{"formula": "BSG (Si30B8O72, B:Si = 4:15)", "case": "reaction Si-O + NH3 → Si-NH2 + H-O of one molecule with one Si-O bond, for a single site chosen for its low-energy transition state, bond length 1.62 Å, the Si under attack bound to 4 O and the departing O to 1 B and 1 Si at 126° to that bond", "xc": "r²SCAN+rVV10", "remark": "barely checked against measurements; the glass is a bond-switching model; probably about 0.2 eV too low, to judge by coupled cluster on molecules; the highest of 2 saddles; a higher saddle may lie on the way", "transition-state energy relative to the gas-phase molecule and pristine glass [eV]": 0.67, "activation energy relative to the molecule's lowest-energy state next to the bond [eV]": 0.94}
{"formula": "amorphous Si28B24N54C8H10 cell representing SiBCN with 8 at.% H", "case": "reaction Si-C + CH3OH → Si-OCH3 + H-C of one molecule with one Si-C bond, at a typical Si–C linkage of 1.81 Å, target Si bonded to 2 N and 2 C, leaving C to 2 B and 2 Si, with Si–C–X angles of 81°, 104° and 132°", "xc": "PBE0-D3(BJ) on r²SCAN+rVV10 geometries", "remark": "barely checked against measurements; the glass is a bond-switching model; other bonds change too; this glass's gap and easiest reactions may be those of defects; probably about 0.2 eV too low, to judge by coupled cluster on molecules; the attacked bond doesn't fully break", "transition-state energy relative to the gas-phase molecule and pristine glass [eV]": 1.97, "activation energy relative to the molecule's lowest-energy state next to the bond [eV]": 2.78}